Computed values

[RPBE] isolated Ir adatom at an Sb-alloyed B-type step edge on Ir(111) (Sb in alternate edge sites) (remark: the same calculation in r2SCAN+rVV10 missed its lab check on barriers; the adatom is metastable, as it's lower once it enters or rearranges the surface; the added element's arrangement is assumed): terrace migration energy for hopping, upper terrace = 0.321 eV, diffusion barrier for hopping along the lower step edge = 0.741 eV, downhill hopping barrier across the step, from the upper edge = 0.954 eV, Ehrlich–Schwoebel barrier for hopping (step-descent saddle energy minus terrace saddle energy) = 0.590 eV, step-down diffusion barrier via atomic exchange, relative to the upper-edge site = 0.532 eV, Ehrlich–Schwoebel barrier for exchange (step-descent saddle energy minus terrace saddle energy) = 0.167 eV
[r2SCAN+rVV10//rev-vdW-DF2] CH3CH2CH3 adsorbed on Si-terminated ZrSi2(021) (axes c < a < b) (remark: the same calculation in rev-vdW-DF2 missed its lab check on binding energies): G_ads (harmonic), 10 Pa, 200 °C = 0.77 eV, G_ads (harmonic), 10 Pa, 300 °C = 0.99 eV, G_ads (harmonic), 10 Pa, 400 °C = 1.20 eV
[r2SCAN on r2SCAN+rVV10 geometries] H-free amorphous silicon oxycarbide with 9 at.% C (Si42C10O64 model), one N2 molecule, lowest-energy site in one cell, centered 3.26 Å from the nearest atom of the pristine glass, shortest contact N–O 3.16 Å (remark: not checked against measurements; the glass is a bond-switching model; for the intact gas, which may also react with the glass): incorporation energy relative to the isolated gas species (negative if bound) = -0.09 eV
[PBE0-D3(BJ)//ωB97X-D3(BJ)] gas-phase reaction MoOF4 + cyclo[NHSiH2NHSiH2] → MoO(cyclo[NSiH2NHSiH2])F3 + HF, second reactant: a molecular model of a silazane ring of two Si; surface modeled: silicon nitride (remark: not checked against measurements; a structure keeps a stray imaginary mode): enthalpy change of the reaction at 298 K = 11.8 kJ/mol
[LAK on r2SCAN geometries] In-Ga-Zn oxide (amorphous, 1:2:1 metal atomic ratio), Zn atom (bonded to 4 O; to 5 O without the defect; 2.17 Å from the defect) at an O vacancy (charge +2; the missing O was bonded to 2 Ga and 1 Zn; nearest metals Zn at 2.2 Å, Ga at 2.3 Å, Ga at 2.6 Å, Zn at 3.3 Å and Zn at 3.5 Å) (remark: such values missed their lab check; a learned potential made the glass): C_Q(⁶⁷Zn) = -25.8 MHz
[optB88-vdW//rev-vdW-DF2] BHCl2* on Ru(0001) (remark: the same calculation in rev-vdW-DF2 missed its lab check on binding energies): G_ads (harmonic), 10 Pa, 200 °C = -0.73 eV, G_ads (harmonic), 10 Pa, 300 °C = -0.47 eV, G_ads (harmonic), 10 Pa, 400 °C = -0.21 eV
[r2SCAN ΔSCF] wurtzite GaN (P63mc), B on Ga's site next to interstitial Ga, charge +1, atom: B with 1 N at 1.27 Å and 4 Ga at 1.93 to 2.46 Å, part of the defect (remark: such values missed their lab check, which had only other elements): B 1s core-level binding energy shift relative to substitutional B on the Ga site in charge state 0 = -1.10 eV, B 1s initial-state CLS vs. B_Ga (q = 0) = -1.09 eV, B 1s XPS shift due to final-state effects (referenced to boron substituting for gallium in the 0 charge state) = -0.01 eV
[transition-state theory on HSE06-D3(BJ)//r2SCAN+rVV10] fluorine-terminated (0001) surface of α-quartz SiO2 (9.7 F atoms per nm²), etch step (*O)2SiF2 + CF4(g) → (*O)SiF3 + *OCF3 (CF4 breaking the Si-O back bond), lateral cell size: 1.44 nm² (remark: r2SCAN+rVV10 missed its lab check on barriers): log₁₀ of the barrier-crossing rate (s⁻¹ per free site) from the gas phase at 25 °C and 1 Torr = -68.6, log₁₀ of the barrier-crossing rate (s⁻¹ per free site) from the gas phase at 250 °C and 1 Torr = -38.7, log₁₀ of the barrier-crossing rate (s⁻¹ per free site) from the gas phase at 600 °C and 1 Torr = -22.6, log10(k/s⁻¹) for barrier crossing from the adsorbed state at 25 °C = -60.1
[r2SCAN+rVV10] 10-cation-layer rutile (P42/mnm) TiO2(001) slab in vacuum, 2×2 supercell, 12 H2O adsorbed on each surface per 84 Å² cell (remark: not checked against measurements; some molecules are loosely bound and turn easily; sensitive to the arrangement of H): effective coordination number (ECN) in cation layer 7, counting from the face with higher E_vac = 6.0, effective coordination number (ECN) in cation layer 8, counting from the face with higher E_vac = 5.9, effective coordination number (ECN) in cation layer 9, counting from the face with higher E_vac = 5.8, effective coordination number (ECN) in cation layer 10, counting from the face with higher E_vac = 5.5
[rev-vdW-DF2 with spin-orbit coupling] 4-layer stack of H-MoTe2 in AbA BcB CaC AbA stacking, stacking listed bottom to top, anions in uppercase, symmetric dual-gate doping, electronic temperature 300 K, fixed atomic positions (remark: not checked against measurements; rough if the carriers fill a light pocket): E_F relative to the VBM (p_s = 3×10¹³ cm⁻²) = -33 meV, E_F relative to the VBM (p_s = 1×10¹³ cm⁻²) = 1 meV, E_F relative to the VBM (p_s = 0.3×10¹³ cm⁻²) = 32 meV, height of the Fermi level above the bottom of the conduction band at 0.3×10¹³ electrons per square centimeter = -64 meV, height of the Fermi level above the bottom of the conduction band at 1×10¹³ electrons per square centimeter = -30 meV, height of the Fermi level above the bottom of the conduction band at 3×10¹³ electrons per square centimeter = 4 meV
[rev-vdW-DF2//r2SCAN+rVV10] Si(001)-(2×1):Cl, neutral S atom on Si's site, 2.36 nm² simulation cell (remark: r2SCAN+rVV10 missed its lab check): segregation energy from layer 9 to layer 3 (between dimer rows), negative if favorable = 0.11 eV, ΔE_seg (L9 → L4, trough site between dimer rows), <0 favourable = 0.01 eV, segregation energy from the ninth to the fourth atomic layer (under a dimer row), negative if favourable = -0.10 eV, ΔE(9→6), negative when favorable = 0.00 eV, segregation energy from the ninth atomic layer to the top atomic layer, with that site's Cl gone to the gas as ½ Cl2 (negative if favourable) = 0.45 eV
[RPBE//rev-vdW-DF2] the reaction SiCl2N(CH3)2* → SiClN(CH3)2* + Cl* on Si-terminated MnP-type RhSi(011) (axes b < a < c): activation barrier relative to the adsorbed reactant = 0.26 eV
[r2SCAN+rVV10//PBE0-D3(BJ)] gas-phase reaction Ti(CH3)2Cp2 → Ti(CH2)Cp2 + CH4 (remark: the same calculation in ωB97M-V missed its lab check on main-group barriers): enthalpy of activation at 298 K for a single step = 119.7 kJ/mol
[GGA-PBEsol] wurtzite Zn0.67Mg0.33O with Ca on 8.33% of the cation sites, stress-free, one quasi-random Zn28Mg16Ca4O48 cell, single domain (remark: the same calculation in r2SCAN+rVV10 missed its lab check): 33 component of the piezoelectric strain tensor d = 21.4 pm/V, 31 component of the piezoelectric strain tensor d = -9.3 pm/V, 15 component of the piezoelectric strain tensor d = -11.3 pm/V, substrate-clamped piezoelectric response d33,f along c = 9.77 pm/V
[PBEsol on HSE06 geometries] B4 zinc oxide, ruthenium substitutional on zinc (RuZn), charge +3, spin 1/2, about Cs symmetry, nucleus: O with 3 Zn at 1.96 to 1.99 Å and 1 Ru at 2.08 Å, 2.08 Å from the atom with the most spin: isotropic part of the ¹⁷O hyperfine tensor = 1.94 MHz, ¹⁷O anisotropic hfi parameter (A∥ − a)/2 = -1.46 MHz, eQV_zz/h at the ¹⁷O nucleus = -1.70 MHz, local spin population from Voronoi analysis = 0.007 electrons
[r2SCAN ΔSCF on r2SCAN+rVV10 geometries] Al2O3 (amorphous, 7.2 surface F per nm²), surface Al atom (bonded to F and 3 O; 1.6 Å below the adsorbate-free surface's top heavy atom) beside intact adsorbed NH3, adsorbed at a surface density of 0.90 × 10¹⁴ per cm² (remark: its lab check passed, but had no case like this; one small patch, and a learned potential made the glass; the surface is metastable, as it has a lower form; a bond of the surface opens): Al 2p3/2 BE shift from the substrate signal = -0.10 eV, initial-state Al 2p3/2 chemical shift referenced to the substrate signal = -0.56 eV, final-state contribution to the Al 2p3/2 core-level shift relative to the substrate peak = 0.46 eV
[r2SCAN meta-GGA] beta-silicon nitride, silicon-titanium pair (SiN–TiSi), charge +3, Cs symmetry, local vibrational mode: the 3rd highest of 4, mostly of atoms other than the defect's Si, in a phonon gap: fractional contribution to the mode's kinetic energy from the larger contributor of 2 nitrogen atoms 1.73 Å from the defect's silicon = 0.26, mode kinetic energy fraction on N at 1.73 Å from the defect Si atom (lower value of 2 such neighbors) = 0.15, mode kinetic energy fraction on the top contributor of 3 nearby N atoms = 0.12, squared amplitude of the normalised mass-weighted eigenvector on a nearby N atom (2nd largest value among 3 such atoms) = 0.07, fractional contribution of a nearby nitrogen atom to the kinetic energy of the mode (3rd highest of 3 such contributions) = 0.06
[HSE06 ΔSCF on r2SCAN geometries] monoclinic hafnium oxide (No. 14), tellurium substitutional on oxygen (TeO), charge 0, on the O site with 3 Hf at 2.04 to 2.14 Å, atom: O with 3 Hf at 2.03 to 2.38 Å, 2.8 Å from the defect (remark: such values missed their lab check): O 1s binding energy shift with respect to the corresponding site in the pristine bulk = -0.58 eV, O 1s BE shift referenced to the mean over O sites in the pristine host = -0.84 eV
[r2SCAN+rVV10] Ge(100)-(2×1), with one H on each dimer atom, band of the rock of CH3 bonded to N (the 2nd highest in wavenumber of 3 such; one mode per cell) at the reacting site after the step Ge-H* + SiMe3(NMe2) → Ge-NMe2* + SiHMe3, 1.3 nm² cell (remark: not checked against measurements; this method's intensities are noisy on Si and Ge, and weak ones by twofold or more; the product may have lower forms): IR intensity per cell from the dynamic dipole normal to the surface = 1.4 km/mol
[LAK on r2SCAN geometries] indium zinc oxide (amorphous, 1 In per 5 Zn), H atom (neighbours Zn at 1.58 Å (which has 3 O), Zn at 1.78 Å (4 O); nearest O at 2.45 and 2.73 Å; H at 2.12 Å) at an O vacancy holding two H (charge 0; as two H on metals; the missing O was bonded to 1 In and 3 Zn; nearest metals Zn at 2.0 Å, Zn at 2.1 Å, In at 2.4 Å, Zn at 2.6 Å and Zn at 2.6 Å) (remark: such values missed their lab check, which had only other elements; a learned potential made the glass): ²H quadrupole coupling constant C_Q = 0.058 MHz, η_Q = 0.69
[RPBE//r2SCAN+rVV10] Cu(111) (clean surface), reaction CH3O3S* → CH3O2S* + O* at a full inhibitor layer of methanesulfonic acid (bound by MeSO3H → CH3SO3* + ½ H2; 5.4 per nm²), 1.48 nm² periodic slab model (remark: r2SCAN+rVV10 missed its lab check on layers' densities and losses; other bonds change too; the initial surface has a lower form; the products may lie far above their lowest places): heat of reaction at the DFT energy level (ΔE), to adsorbed products = 1.17 eV
[GGA-PBEsol] Pt_5 cluster on TiN(111) with NH at 100% of the next-layer N sites, unreacted with the surface (remark: the same calculation in r2SCAN+rVV10 missed its lab check; a lower flat form between the capping groups may have been missed; a larger cell may hold a lower, longer shape; rests on an intact structure that is metastable against reacting with the surface; an idealized termination): energy of the heaped or upright form less the flat-lying form = -1.59 eV
[r2SCAN-D4//ωB97X-D3(BJ)] vapor-phase elimination of atomic F from SOF3 to give SOF2 (remark: not checked against measurements): bond dissociation energy at 0 K = 1.32 eV
[r2SCAN with HSE06 band edges] bixbyite In2O3 (Ia-3), interstitial H (remark: a lower state may be missing): maximum stable charge state = 1 e, minimum stable charge q_min = 0.00 e
[HSE06 on r2SCAN geometries] amorphous-phase Ga2O3, O atom (neighbours Ga at 1.84 Å (which has 4 O), Ga at 1.95 Å (4 O), Ga at 2.06 Å (5 O); 3.09 Å from the defect) at an O vacancy holding one H (charge 0; as H on metal; the missing O was bonded to 3 Ga; nearest metals Ga at 1.6 Å, Ga at 2.0 Å, Ga at 2.1 Å, Ga at 3.3 Å and Ga at 3.4 Å) (remark: not checked against measurements; a learned potential made the glass; this form is never the stable one in HSE06): A_iso(¹⁷O) = -53.1 MHz, smallest-magnitude principal component of the oxygen-17 hyperfine interaction = -45.0 MHz, intermediate-magnitude principal value of the ¹⁷O hyperfine tensor = -45.4 MHz, largest-magnitude principal value of the ¹⁷O hyperfine tensor = -69.0 MHz
[HSE06 (relaxed in HSE06)] O-site vacancy in 1:1 In:Ga amorphous oxide (cation atomic ratio), realization no. 4 of the 180-atom cell, electron chemical potential at the CBM, atomic reference ½O2 (remark: a learned potential made the glass; not checked against measurements; corrected for the glass's own relaxation): minimum formation energy among the sites for charge +2 = 2.14 eV
[r2SCAN+rVV10//rev-vdW-DF2] reaction AlCpI* → AlI* + (Cp)* on Al/Rh-terminated RhAl(110) (remark: this method puts whole depositions too far uphill): reaction energy at infinite separation of the adsorbed species = 0.15 eV
[r2SCAN meta-GGA] indium zinc oxide (amorphous, 1 In per 3 Zn), Zn atom (bonded to 4 O; 3.15 Å from the defect) at an O vacancy (charge 0; the missing O was bonded to 1 In and 3 Zn; nearest metals Zn at 1.6 Å, Zn at 1.8 Å, In at 1.9 Å, Zn at 3.1 Å and Zn at 3.2 Å) (remark: such values missed their lab check; a learned potential made the glass; it may ionize in a larger cell): C_Q(⁶⁷Zn) = -18.8 MHz, η_Q = 0.80
[PBE0-D3(BJ)] gas-phase reaction Zr(NHtBu)4 → Zr(NH2)(NHtBu)3 + Me2C=CH2 (remark: not checked against measurements): reaction enthalpy ΔH_r at T = 298 K = 73.7 kJ/mol, reaction entropy change at 298 K, 1 bar = 209 J/(mol K)
[PBEsol on r2SCAN geometries] TiN(001)/a-Al2O3/TiN(001) stack with 5.2 extra O atoms per nm², interstitial O (3.2 Å into the electrode from the electrode's outer plane; nearest its centre are O at 0.0 Å, Ti at 1.9 Å and Ti at 1.9 Å) in a stack (remark: atoms' shifts narrowly missed their lab check; one small model of the interface; the stack has a lower, rebuilt form): initial-state Ti 2p binding-energy shift caused by the defect (mean over 2 atoms 1.9 Å from the defect's centre, the 3rd highest in value of 3 sorts there) = 0.14 eV, initial-state Ti 2p core-level shift (CLS) in binding energy due to the defect for a single atom at 1.9 Å from its centre (2nd highest in value of 3 inequivalent sites there) = 0.20 eV, initial-state contribution to the defect-induced Ti 2p binding-energy shift ΔE_B of an individual atom 1.9 Å from the defect center (algebraically largest of 3 distinct shifts at that distance) = 0.27 eV, defect-induced initial-state ΔE_B(N 1s) for one atom at a distance of 2.1 Å from the defect center = -0.45 eV, average initial-state N 1s BE shift due to the defect for the 2 atoms in the lower-valued of 2 groups 2.2 Å from its center = -0.41 eV, initial-state ΔBE(N 1s) due to the defect (single atom, higher ΔBE of 2 site types 2.2 Å from defect center) = -0.35 eV
[ωB97X-D3(BJ)] gaseous Zr(vinyl)(OMe)3⁺, doublet, cation of: trimethoxo(vinyl)zirconium: energy of zero-point vibrations = 4.483 eV
[detailed balance with unit sticking on r2SCAN+rVV10//rev-vdW-DF2] C2H6 adsorbed on Al/Ni-terminated NiAl(110) (remark: the same calculation in rev-vdW-DF2 missed its lab check on binding energies): log10 of the desorption rate constant in s⁻¹ at 200 °C = 12.0, log10 of the desorption rate constant in s⁻¹ at 300 °C = 12.2, log10 of the desorption rate constant in s⁻¹ at 400 °C = 12.3